First-principles data

compound, theory, remark, result
amorphous Ti56Nb44 oxide, r²SCAN+rVV10, a learned potential made the glass, mass per unit volume 4.153 g/cm^3; Young's modulus E 89.5 GPa; mean coordination of the cations 5.58; average bond length d_avg 1.941 Å; ΔE_f -3.07 eV/atom
melt-quenched amorphous Ga18As29S53, r²SCAN+rVV10, a learned potential made the glass, mass per unit volume 3.455 g/cm^3; Young's modulus E 27.2 GPa; ⟨CN⟩ 2.80; average bond length d_avg 2.314 Å; ΔE_f -0.304 eV/atom
melt-quenched amorphous aluminum lithium oxide (Li/(Al+Li) = 0.26), r²SCAN+rVV10, a learned potential made the glass, mass per unit volume 2.816 g/cm^3; Young's modulus E 127 GPa; mean coordination of the cations 4.26; average bond length d_avg 1.841 Å; ΔE_f -3.06 eV/atom
melt-quenched amorphous As24Sb10Se44S22, r²SCAN+rVV10, a learned potential made the glass, mass per unit volume 4.194 g/cm^3; Young's modulus E 15.6 GPa; average bond length d_avg 2.430 Å; ΔE_f -0.0551 eV/atom
melt-quenched amorphous (SnO2)0.765(Ga2O3)0.173(Al2O3)0.062, r²SCAN+rVV10, a learned potential made the glass, mass per unit volume 6.059 g/cm^3; Young's modulus E 127 GPa; mean coordination of the cations 5.49; average bond length d_avg 2.006 Å; ΔE_f -1.93 eV/atom
amorphous Al62Si38 oxynitride with 22% N, r²SCAN+rVV10, a learned potential made the glass, mass per unit volume 2.900 g/cm^3; Young's modulus E 133 GPa; mean coordination of the cations 4.22; average bond length d_avg 1.766 Å; ΔE_f -2.63 eV/atom
melt-quenched amorphous (SiO2)0.79(TiO2)0.16(MgO)0.05, r²SCAN+rVV10, a learned potential made the glass, mass per unit volume 2.338 g/cm^3; Young's modulus E 62.2 GPa; mean coordination of the cations 4.06; average bond length d_avg 1.675 Å; ΔE_f -3.01 eV/atom
a-Ti37Zr33Ta17Si13, r2SCAN meta-GGA, a learned potential made the glass, mass per unit volume 7.208 g/cm^3; ⟨CN⟩ 12.0; average bond length d_avg 2.993 Å; ΔE_f -0.105 eV/atom
melt-quenched amorphous (HfO2)0.802(Al2O3)0.126(Ta2O5)0.072, r²SCAN+rVV10, a learned potential made the glass, mass per unit volume 8.328 g/cm^3; Young's modulus E 142 GPa; mean coordination of the cations 6.02; average bond length d_avg 2.046 Å; ΔE_f -3.53 eV/atom
melt-quenched amorphous Si0.77B0.23O0.846N0.692, r²SCAN+rVV10, a learned potential made the glass, mass per unit volume 2.543 g/cm^3; Young's modulus E 127 GPa; mean coordination of the cations 3.76; average bond length d_avg 1.634 Å; ΔE_f -1.93 eV/atom
a-Fe70Co6B24, r2SCAN meta-GGA, a learned potential made the glass, mass per unit volume 7.339 g/cm^3; ⟨CN⟩ 12.1; average bond length d_avg 2.445 Å; ΔE_f -0.00116 eV/atom
melt-quenched amorphous (ZnO)0.646(SnO2)0.312(In2O3)0.042, r²SCAN+rVV10, a learned potential made the glass, mass per unit volume 6.142 g/cm^3; Young's modulus E 106 GPa; mean coordination of the cations 4.87; average bond length d_avg 2.038 Å; ΔE_f -1.65 eV/atom
amorphous Si77Al23 oxynitride with 68% N, r²SCAN+rVV10, a learned potential made the glass, mass per unit volume 3.017 g/cm^3; Young's modulus E 213 GPa; mean coordination of the cations 4.04; average bond length d_avg 1.748 Å; ΔE_f -1.67 eV/atom
a-Co74Nb11B15, r2SCAN meta-GGA, a learned potential made the glass, mass per unit volume 8.536 g/cm^3; ⟨CN⟩ 12.2; average bond length d_avg 2.482 Å; ΔE_f 0.0219 eV/atom
melt-quenched amorphous Ge14Sb19Te28.1Se38.9, a learned potential, -, density (d) 5.011 g/cm^3; atomic number density 30.21 atoms/nm³; ⟨r⟩ 2.608
amorphous As14Te74Se12, r²SCAN+rVV10, a learned potential made the glass, mass per unit volume 5.419 g/cm^3; Young's modulus E 17.1 GPa; ⟨CN⟩ 2.34; average bond length d_avg 2.726 Å; ΔE_f 0.106 eV/atom
a-Fe59Ta17B24, r2SCAN meta-GGA, a learned potential made the glass, mass per unit volume 9.781 g/cm^3; ⟨CN⟩ 12.1; average bond length d_avg 2.517 Å; ΔE_f -0.0163 eV/atom
a-Fe55Co25Y20, r2SCAN meta-GGA, a learned potential made the glass, mass per unit volume 6.792 g/cm^3; ⟨CN⟩ 12.1; average bond length d_avg 2.767 Å; ΔE_f 0.0569 eV/atom
melt-quenched amorphous (Ta2O5)0.57(La2O3)0.43, r²SCAN+rVV10, a learned potential made the glass, mass per unit volume 7.246 g/cm^3; Young's modulus E 81.5 GPa; mean coordination of the cations 6.53; average bond length d_avg 2.242 Å; ΔE_f -3.39 eV/atom
melt-quenched amorphous (Al2O3)0.475(K2O)0.22(SiO2)0.305, r²SCAN+rVV10, a learned potential made the glass, mass per unit volume 2.458 g/cm^3; Young's modulus E 60.7 GPa; mean coordination of the cations 4.83; average bond length d_avg 2.164 Å; ΔE_f -3.00 eV/atom
melt-quenched amorphous (B2O3)0.282(GeO2)0.308(CaO)0.269(SiO2)0.141, r²SCAN+rVV10, a learned potential made the glass, mass per unit volume 2.933 g/cm^3; Young's modulus E 53.3 GPa; mean coordination of the cations 4.09; average bond length d_avg 1.817 Å; ΔE_f -2.53 eV/atom
melt-quenched amorphous Ga30Ge5S65, r²SCAN+rVV10, a learned potential made the glass, mass per unit volume 3.095 g/cm^3; Young's modulus E 30.1 GPa; average bond length d_avg 2.278 Å; ΔE_f -0.514 eV/atom
melt-quenched amorphous (HfO2)0.93(Al2O3)0.07, r²SCAN+rVV10, a learned potential made the glass, mass per unit volume 8.880 g/cm^3; Young's modulus E 153 GPa; mean coordination of the cations 6.21; average bond length d_avg 2.080 Å; ΔE_f -3.67 eV/atom
amorphous Al50Bi50 oxide, r²SCAN+rVV10, a learned potential made the glass, mass per unit volume 6.363 g/cm^3; Young's modulus E 70.3 GPa; mean coordination of the cations 4.62; average bond length d_avg 2.042 Å; ΔE_f -2.25 eV/atom
melt-quenched amorphous (Ta2O5)0.586(Al2O3)0.138(ZrO2)0.276, r²SCAN+rVV10, a learned potential made the glass, mass per unit volume 6.978 g/cm^3; Young's modulus E 112 GPa; mean coordination of the cations 5.75; average bond length d_avg 1.985 Å; ΔE_f -3.14 eV/atom
melt-quenched amorphous (HfO2)0.7(TeO2)0.3, r²SCAN+rVV10, a learned potential made the glass, mass per unit volume 7.928 g/cm^3; Young's modulus E 103 GPa; mean coordination of the cations 5.66; average bond length d_avg 2.073 Å; ΔE_f -2.93 eV/atom
amorphous Sb42Se33Te25, r²SCAN+rVV10, a learned potential made the glass, mass per unit volume 5.544 g/cm^3; Young's modulus E 21.0 GPa; ⟨CN⟩ 2.57; average bond length d_avg 2.757 Å; ΔE_f -0.105 eV/atom
amorphous In90Al5Ge5 oxide, r²SCAN+rVV10, a learned potential made the glass, mass per unit volume 6.644 g/cm^3; Young's modulus E 111 GPa; mean coordination of the cations 5.52; average bond length d_avg 2.135 Å; ΔE_f -1.85 eV/atom
melt-quenched amorphous (Al2O3)0.372(SiO2)0.54(P2O5)0.088, r²SCAN+rVV10, a learned potential made the glass, mass per unit volume 2.610 g/cm^3; Young's modulus E 91.1 GPa; mean coordination of the cations 4.15; average bond length d_avg 1.695 Å; ΔE_f -2.98 eV/atom
melt-quenched amorphous Zr0.64Y0.36O1.324N0.331, r²SCAN+rVV10, a learned potential made the glass, mass per unit volume 5.346 g/cm^3; Young's modulus E 135 GPa; mean coordination of the cations 6.04; average bond length d_avg 2.203 Å; ΔE_f -3.29 eV/atom
amorphous Zr54Ta27Hf19 oxide, r²SCAN+rVV10, a learned potential made the glass, mass per unit volume 7.055 g/cm^3; Young's modulus E 133 GPa; mean coordination of the cations 6.44; average bond length d_avg 2.096 Å; ΔE_f -3.50 eV/atom
melt-quenched amorphous (In2O3)0.637(Ga2O3)0.133(HfO2)0.23, r²SCAN+rVV10, a learned potential made the glass, mass per unit volume 7.037 g/cm^3; Young's modulus E 115 GPa; mean coordination of the cations 5.55; average bond length d_avg 2.117 Å; ΔE_f -2.09 eV/atom